First-principles data

[MPB, on r2SCAN with the gap of HSE06] Hf1 Mg1 O6 Te1 (space group P4_2nm, tetragonal): shortest wavelength at which a waveguide's dispersion is anomalous = 571 nm
[MPB, on r2SCAN+rVV10 with the gap of HSE06] B6 Cu1 Si1 (space group Cmce, orthorhombic) (remark: the shortest wavelength that was tried): shortest wavelength at which a waveguide's dispersion is anomalous = 901 nm
[MPB, on r2SCAN with the gap of HSE06] Be5Ge2N6 (space group P21212): shortest wavelength at which a waveguide's dispersion is anomalous = 505 nm
[MPB, on r2SCAN with the gap of HSE06] S2 Th1 (space group P-3m1, trigonal): shortest wavelength at which a waveguide's dispersion is anomalous = 671 nm